Task: estimate the PBEsol on r2SCAN+rVV10 geometries result for a slab model of the orthorhombic Pca21 HfO2 (001) surface (free-standing, 6 cation layers) (polar axis c, 1×2 cell, with 2 × (OH⁻ added on the positive face and H⁺ added on the negative face), doped with 2 Sm for Hf and 1 O vacancy per 52 Å² cell, dopants in the outermost cation layer at the polarization's positive face) (remark: not checked against measurements; includes a lasting rearrangement of the host; sensitive to the arrangement of H).
Answer: change in vacuum-level discontinuity on dopant incorporation (surface with positive polarization charge minus surface with negative polarization charge) -0.31 eV

Task: estimate the LDA on r2SCAN+rVV10 geometries result for a slab model of the orthorhombic Pca21 ZrO2 (001) surface (free-standing, 6 cation layers) (polar axis c, 1×2 cell, with 2 × (OH⁻ added on the positive face and H⁺ added on the negative face), doped with 1 Ge for Zr per 53 Å² cell, dopants in the outermost cation layer at the polarization's negative face) (remark: not checked against measurements; sensitive to the arrangement of H).
Answer: change in vacuum-level discontinuity on dopant incorporation (surface with positive polarization charge minus surface with negative polarization charge) -0.98 eV